## YGa2 (P6/mmm, no. 191), uniaxial strain ε = +1.5% along [0001]
DFT (PBEsol) results
remark: doubtful: two programs disagree under PBEsol
lowest zone-centre optic mode frequency (negative when imaginary): 35.17 cm-1